Ga-doped monoclinic ZrO2 (P21/c) with Ga on 12.5% of cation sites and charge-compensating vacancies on 3.12% of O sites, clamped to the polar phase's (111) plane at -2% biaxial strain, in its own lowest orientation, one quasi-random Zr28Ga4O62 cell by HSE06 on r2SCAN+rVV10 geometries (remark: not checked against measurements; the monoclinic phase is strongly distorted) => calculated band gap (counting any defect levels) 5.23 eV